Computed values

| Crystal | Space group | Theory | Result |
|---|---|---|---|
| C18H34Ge4S2 | No. 2 | r2SCAN+rVV10 | electrons per atom (filled shells, Ge 4s) 1.1; band centre from the valence band top (filled shells, Ge 4s) -8.83 eV; electrons per atom (filled shells, Ge 4p) 2.2; band centre from the valence band top (filled shells, Ge 4p) -3.69 eV; electrons per atom (filled shells, C 2p) 3.4; band centre from the valence band top (filled shells, C 2p) -4.79 eV |
| beta-BiI | C2/m | r2SCAN+rVV10 | electrons per atom (filled shells, Bi 6s) 1.9; band centre from the valence band top (filled shells, Bi 6s) -10.33 eV; electrons per atom (filled shells, Bi 6p) 2.8; electrons per atom (filled shells, I 5p) 5.2; band centre from the valence band top (filled shells, I 5p) -2.59 eV |
| TiIrGe | No. 62 | r2SCAN | electrons per atom (filled shells, Ge 4p) 3.1; band centre from the Fermi level (filled shells, Ge 4p) -4.37 eV |
| C6H7NO3S | No. 29 | r2SCAN+rVV10 | electrons per atom (filled shells, N 2p) 4.0; band centre from the valence band top (filled shells, N 2p) -6.83 eV; electrons per atom (filled shells, S 3p) 1.5; band centre from the valence band top (filled shells, S 3p) -6.10 eV |
| C12H16Cu2N8 | No. 43 | r2SCAN+rVV10 | electrons per atom (filled shells, Cu 3d) 9.6; band centre from the valence band top (filled shells, Cu 3d) -0.91 eV; electrons per atom (filled shells, C 2p) 2.7; band centre from the valence band top (filled shells, C 2p) -5.78 eV; electrons per atom (filled shells, N 2p) 3.2; band centre from the valence band top (filled shells, N 2p) -5.29 eV |
| La8GaSn2 | No. 12 | r2SCAN | electrons per atom (filled shells, Ga 4p) 2.0; band centre from the Fermi level (filled shells, Ga 4p) -1.41 eV; electrons per atom (filled shells, Sn 5s) 1.3; band centre from the Fermi level (filled shells, Sn 5s) -7.21 eV; electrons per atom (filled shells, Sn 5p) 2.8; band centre from the Fermi level (filled shells, Sn 5p) -1.99 eV |
| HfAgAuZn | No. 216 | r2SCAN | electrons per atom (filled shells, Hf 5d) 3.5; band centre from the Fermi level (filled shells, Hf 5d) -2.65 eV; electrons per atom (filled shells, Ag 4d) 9.7; band centre from the Fermi level (filled shells, Ag 4d) -5.56 eV; electrons per atom (filled shells, Au 5d) 9.5; band centre from the Fermi level (filled shells, Au 5d) -5.38 eV |
| La3Zn7Ga4 | No. 12 | r2SCAN | electrons per atom (filled shells, Ga 4s) 1.3; band centre from the Fermi level (filled shells, Ga 4s) -6.38 eV; electrons per atom (filled shells, Ga 4p) 2.8; band centre from the Fermi level (filled shells, Ga 4p) -2.36 eV |